Simulation summary

[BEEF-vdW on rescaled rev-vdW-DF2 geometries] Ga in place of one Si atom 0.6 Å below the Si-terminated hexagonal MoSi2(10-11) surface (remark: the same calculation in rev-vdW-DF2 missed its lab check on pure metals): E_form(Ga_Si) with respect to GaH₃(g) − 3/2 H₂(g) and solid Si = -1.39 eV, energy change on moving the impurity to this site from an equivalent site 4.5 Å below the surface = -0.63 eV
[r2SCAN+rVV10 on rescaled rev-vdW-DF2 geometries] Rh_Ti in TiSi₂(111) (C54 phase, Si-terminated, site depth 1.0 Å), lattice parameters a < b < c (remark: the same calculation in rev-vdW-DF2 missed its lab check on pure metals; the clean surface is partly reconstructed): Rh-for-Ti substitution energy vs. solid rhodium and titanium = -0.19 eV, energy change on moving the impurity to this site from an equivalent site 4.7 Å below the surface = -1.06 eV
[rev-vdW-DF2] Ag in place of one Si atom 2.7 Å below the Si-terminated IrSi(011) surface, axes b < a < c (remark: this method missed its lab check on pure metals): Ag-for-Si substitution energy vs. solid silver and silicon = 3.56 eV
[BEEF-vdW on rescaled rev-vdW-DF2 geometries] Al/Co-terminated CoAl(110) with one Al atom 4.1 Å below the surface replaced by Ru (remark: the same calculation in rev-vdW-DF2 missed its lab check on pure metals; magnetic, but relaxed without spin): Ru-for-Al substitution energy vs. solid ruthenium and aluminum = 2.63 eV
[rev-vdW-DF2] Ag in place of one Ru atom 2.3 Å below the stepped Ru(10-15) surface (remark: this method missed its lab check on pure metals): Ag-for-Ru substitution energy vs. solid silver and ruthenium = 1.84 eV, energy change on moving the impurity to this site from an equivalent site 3.9 Å below the surface = 0.16 eV
[BEEF-vdW on rescaled rev-vdW-DF2 geometries] substitutional P at a site 2.1 Å below the Mo(110) surface (remark: the same calculation in rev-vdW-DF2 missed its lab check on pure metals): E_form(P_Mo) with respect to PH₃(g) − 3/2 H₂(g) and solid Mo = 0.05 eV, energy change on moving the impurity to this site from an equivalent site 4.4 Å below the surface = 0.10 eV
[RPBE on rescaled rev-vdW-DF2 geometries] substitutional Si at a site 3.7 Å below the Cu(110) surface (remark: the same calculation in rev-vdW-DF2 missed its lab check on pure metals): Si-for-Cu substitution energy vs. solid silicon and copper = -0.19 eV
[rev-vdW-DF2] P in place of one Ir atom 2.2 Å below the Ir(111) surface (remark: this method missed its lab check on pure metals): E_form(P_Ir) with respect to PH₃(g) − 3/2 H₂(g) and solid Ir = 0.53 eV, energy change on moving the impurity to this site from an equivalent site 4.4 Å below the surface = -0.51 eV
[r2SCAN+rVV10 on rescaled rev-vdW-DF2 geometries] Al substituting for one Si atom at a depth of 0.5 Å in Si-terminated tetragonal WSi₂(112) (remark: the same calculation in rev-vdW-DF2 missed its lab check on pure metals): Al-for-Si substitution energy vs. solid aluminum and silicon = -0.06 eV, energy change on moving the impurity to this site from an equivalent site 4.4 Å below the surface = -0.17 eV
[r2SCAN+rVV10 on rescaled rev-vdW-DF2 geometries] NiSi(111) slab with one I atom substituted at the Si site 2.5 Å below its Ni/Si-terminated surface, lattice constants ordered b < a < c (remark: the same calculation in rev-vdW-DF2 missed its lab check on pure metals): formation energy of substitutional I on the Si site relative to HI(g) − 1/2 H₂(g) and Si(s) = 3.52 eV, energy change on moving the impurity to this site from an equivalent site 4.9 Å below the surface = -0.25 eV
[BEEF-vdW on rescaled rev-vdW-DF2 geometries] Ta in place of one Ni atom 0.7 Å below the Si-terminated NiSi2(111) surface (remark: the same calculation in rev-vdW-DF2 missed its lab check on pure metals): substitution energy of Ta for Ni relative to solid Ta and ferromagnetic bulk Ni = 1.69 eV
[DFT-r2SCAN] Au on Ta's site in amorphous Ta75Si25, mean over sites (remark: not checked against measurements; a learned potential made the glass): substitution energy relative to bulk Au and bulk Ta = 0.47 eV
[RPBE on rescaled rev-vdW-DF2 geometries] substitutional Sb atom in the top layer of W(100) (remark: the same calculation in rev-vdW-DF2 missed its lab check on pure metals): E_form(Sb_W) with respect to SbH₃(g) − 3/2 H₂(g) and solid W = -2.84 eV, energy change on moving the impurity to this site from an equivalent site 4.6 Å below the surface = -4.43 eV
[rev-vdW-DF2] Ga substituting for one Si atom at a depth of 6.1 Å in Si-terminated CoSi₂(111) (remark: this method missed its lab check on pure metals; the thin clean slab is slightly more stable with its upper planes slid): E_form(Ga_Si) with respect to GaH₃(g) − 3/2 H₂(g) and solid Si = -0.86 eV
[RPBE on rescaled rev-vdW-DF2 geometries] Al/Ru-terminated RuAl(110) with one Al atom 4.2 Å below the surface replaced by N, off-site relaxation of N (remark: the same calculation in rev-vdW-DF2 missed its lab check on pure metals): E_form(N_Al) with respect to NH₃(g) − 3/2 H₂(g) and solid Al = 4.84 eV
[rev-vdW-DF2] O in place of one Nb atom 4.6 Å below the Nb(110) surface, O relaxes off the site (remark: this method missed its lab check on pure metals): E_sub (O from H₂O(g) − H₂(g), Nb to Nb(s)) = 0.26 eV
[BEEF-vdW on rescaled rev-vdW-DF2 geometries] Si in place of one Zr atom 4.3 Å below the Si-terminated ZrSi2(021) surface, axes c < a < b (remark: the same calculation in rev-vdW-DF2 missed its lab check on pure metals): Si-for-Zr substitution energy vs. solid silicon and zirconium = 4.69 eV
[BEEF-vdW on rescaled rev-vdW-DF2 geometries] Mo in place of one Ir atom 0.3 Å below the Al/Ir-terminated IrAl(110) surface (remark: the same calculation in rev-vdW-DF2 missed its lab check on pure metals; run without spin, though it may be magnetic): Mo-for-Ir substitution energy vs. solid molybdenum and iridium = 2.05 eV, energy change on moving the impurity to this site from an equivalent site 4.4 Å below the surface = -0.05 eV
[RPBE on r2SCAN geometries] Pd at an Ti site in a-Ti₄₂C₁₇N₄₁, site-averaged (remark: not checked against measurements; a learned potential made the glass): substitution energy relative to bulk Pd and bulk Ti = 3.73 eV
[RPBE on rescaled rev-vdW-DF2 geometries] Al/Ni-terminated NiAl(110) with one Al atom 2.1 Å below the surface replaced by Zn (remark: the same calculation in rev-vdW-DF2 missed its lab check on pure metals): Zn-for-Al substitution energy vs. solid zinc and aluminum = 0.88 eV, energy change on moving the impurity to this site from an equivalent site 4.2 Å below the surface = 0.10 eV
[RPBE on rescaled rev-vdW-DF2 geometries] substitutional Ru at a site 1.9 Å below the Pd(100) surface (remark: the same calculation in rev-vdW-DF2 missed its lab check on pure metals): Ru-for-Pd substitution energy vs. solid ruthenium and palladium = 0.51 eV, energy change on moving the impurity to this site from an equivalent site 3.9 Å below the surface = 0.01 eV
[rev-vdW-DF2] ferromagnetic Co(0001) with one Co atom at a depth of 1.9 Å replaced by Mo (remark: this method missed its lab check on pure metals): substitution energy of Mo for Co relative to solid Mo and ferromagnetic bulk Co = 0.59 eV, energy change on moving the impurity to this site from an equivalent site 4.0 Å below the surface = -0.01 eV
[r2SCAN+rVV10 on rescaled rev-vdW-DF2 geometries] Ni in place of one Mo atom 2.4 Å below the Si-terminated Mo3Si(110) surface (remark: the same calculation in rev-vdW-DF2 missed its lab check on pure metals): Ni-for-Mo replacement energy (reference states: ferromagnetic solid for Ni, elemental solid for Mo) = 0.79 eV, energy change on moving the impurity to this site from an equivalent site 4.1 Å below the surface = -0.50 eV
[r2SCAN+rVV10 on rescaled rev-vdW-DF2 geometries] one Ni-for-Al substitution 2.3 Å deep in θ-CuAl₂(001) with Al termination (remark: the same calculation in rev-vdW-DF2 missed its lab check on pure metals): Ni-for-Al replacement energy (reference states: ferromagnetic solid for Ni, elemental solid for Al) = -0.08 eV, energy change on moving the impurity to this site from an equivalent site 4.7 Å below the surface = -0.10 eV